Simulation summary

At the r²SCAN+rVV10 level, Fd-3m TiW(111) [bcc (111)] on P63/mmc Li3As(0001) shows a shortest distance across of 2.59 Å.
According to r2SCAN, the (0001) Rb3LuNb2O8 surface (space group No. 164) has a surface energy of 0.39 J/m².
According to r²SCAN+rVV10, Au(111) on a LiNbO2(0001) substrate (remark: this method failed a lab check: work of separation) has a work of separation of 1.15 J/m².
According to r²SCAN+rVV10, ZnO(11-20) on a CdP2(110) substrate, fit 2 has a work of separation of 0.852 J/m², a shortest distance across of 2.21 Å and an interface dipole of 0.484 eV.
At the r²SCAN+rVV10 with HSE06 band edges level, SrO(100) with a TaGe2(10-11) overlayer (remark: this method failed a lab check: a barrier's change between two metals on one substrate) shows an electron barrier of 0.676 eV and a hole barrier of 4.10 eV.
According to r²SCAN+rVV10, Fm-3m Au(111) on R3c LiNbO3(11-20) (remark: this method failed a lab check: work of separation) has a work of separation of 0.523 J/m².
At the r²SCAN+rVV10 with HSE06 band edges level, monolayer ZrS2 contacted by Co(0001) (remark: this method failed a lab check: a barrier's change between two contacts, against spectra) shows an electron barrier of 0.400 eV and a hole barrier of 1.59 eV.
At the HSE06+SOC level, In0.75Al0.25As/In0.1875Ga0.8125Sb on In0.75Al0.25As(110) shows an electron barrier from the first layer into the second of 0.504 eV, a hole barrier from the first layer into the second of -0.969 eV, a calculated first layer's gap of 0.848 eV and a calculated second layer's gap of 0.382 eV.
According to r²SCAN+rVV10, DyH2(111) on a CaO2H2(0001) substrate (remark: this method failed a lab check: work of separation) has a work of separation of 0.492 J/m².
According to HSE06+SOC, Ge0.875Sn0.125/Si0.375Ge0.625 on Si0.5Ge0.5(001) has a hole barrier from the first layer into the second of 0.647 eV and a calculated second layer's gap of 0.936 eV.
According to r²SCAN+rVV10 with HSE06 band edges, I23 Bi12SiO20(110) on Fm-3m Na2Te(110) has a valence offset (film less substrate) of -0.808 eV and a conduction offset (film less substrate) of -0.158 eV.
At the r²SCAN+rVV10 level, InP(110) on a ScAlN2(010) [wurtzite (10-10)] substrate shows a work of separation of 1.32 J/m², a shortest distance across of 2.21 Å and an interface dipole of 2.27 eV.
At the r²SCAN+rVV10 level, P63/mmc MoS2(0001) on P-43m Cu3NbS4(110) shows a shortest distance across of 2.20 Å.
According to r²SCAN+rVV10 with HSE06 band edges, BiF3(010)/cubic GaN(100) has a valence offset (film less substrate) of -1.72 eV.
At the r²SCAN+rVV10 with HSE06 band edges level, LiF(100)/Ca4Al6O13(100) shows a valence offset (film less substrate) of -3.57 eV and a conduction offset (film less substrate) of 2.68 eV.
According to r²SCAN+rVV10, InSe(0001) [P-6m2] on an YF3(101) substrate has a work of separation of 0.264 J/m², a shortest distance across of 2.92 Å and an interface dipole of -0.351 eV.